Calculated properties

chalcopyrite CuAlSe2 in I-42d, Mn substituting for Al, 1 in 8; r²SCAN+rVV10; net spin moment of the cell: 4.015 μB; largest spin moment on one atom: 4.220 μB
alpha-silver metavanadate, (001) slab, 10.6 Å thin film; LDA+U; electron affinity: 5.01 eV
intermetallic Ir4Rh5 in I4/mmm, (100) slab, 8.1 Å thin film; PBEsol; surface energy: 3.03 J/m²
americium dioxide in Fm-3m; PBEsol+SOC; largest spin moment on one atom: 4.848 μB; largest orbital moment on one atom, in size: 1.613 μB